DFT results

Crystal & Space group & System & Method & Remark & Result \\
\hline
Ba4In2Te5Se3 & P1 & - & DFT-r2SCAN & - & ΔH$_f$ -1.4 eV atom⁻¹ \\
tetragonal HfZr$_3$Pd$_2$ & P4mm & - & DFT-PBEsol & - & C33 165.3 GPa; C44 70.32 GPa; ν$_{VRH}$ 0.326; longitudinal wave velocity of the polycrystalline aggregate 4.708 km s⁻¹; v$_t$ (polycrystal) 2.394 km s⁻¹; Θ$_D$ (elastic) 298.1 K \\
tetragonal Y$_4$In$_2$O & I4/mmm & neutral oxygen vacancy defect, calculated in a cell of 35 atoms & r2SCAN+D3(BJ) & - & mean density of states in a window of roughly ±0.4 eV centred on E$_F$ 0.460 states/eV per atom \\
orthorhombic LaO$_3$ & Cmcm & - & DFT-r2SCAN & - & lattice parameter a 4.077 Å; cell parameter along the b axis 12.55 Å; unit cell dimension c 4.198 Å; calculated density 5.780 g cm⁻³; mean nearest-neighbour distance 1.827 Å; minimum nearest-neighbour distance 1.318 Å \\
monoclinic Na$_4$Zn$_2$FeCuF$_{12}$ & Cm & - & DFT-r2SCAN & doubtful: it includes the strain energy of another functional's geometry & ΔH$_f$ -2.6 eV atom⁻¹ \\
tetragonal YScZn$_6$ & P4/mmm & neutral yttrium antisite on the scandium site, calculated in a cell of 32 atoms & DFT-r2SCAN & - & mean density of states in a window of roughly ±0.4 eV centred on E$_F$ 0.275 states/eV per atom \\
tetragonal CrAg$_8$ & I4/mmm & - & DFT-PBEsol & doubtful & spin polarization ratio near the Fermi energy -3.60 % \\
tetragonal Co$_8$Al & I4/mmm & (110) surface, 10.5 Å slab & DFT-PBEsol & - & mean density of states in a window of roughly ±0.2 eV centred on E$_F$ 1.220 states/eV per atom; spin polarization ratio near the Fermi energy -67.82 %; largest atomic spin magnetic moment 1.741 μ_B \\
orthorhombic Co$_5$B$_2$Si & Fmmm & - & DFT-PBEsol & doubtful: it relaxed to a cell whose proportions differ from the given one's by over 8% & mean density of states in a window of roughly ±0.4 eV centred on E$_F$ 0.985 states/eV per atom; spin polarization ratio near the Fermi energy -23.97 %; largest atomic spin magnetic moment 0.603 μ_B \\
trigonal La$_3$Al$_5$SnO$_{14}$ & P321 & - & DFT-HSE06 & - & ΔH$_f$ -3.2 eV atom⁻¹ \\
rhombohedral NaLuO$_2$ & R$\bar{3}$m & - & DFT-PBEsol & - & V/N 13 Å³ per atom \\
CaPd$_4$In$_2$ & - & (100) slab, approximately 8 Å thick, indexed in the unit cell of the ordered structure & DFT (LDA) & doubtful & mean density of states in a window of roughly ±0.2 eV centred on E$_F$ 0.458 states/eV per atom \\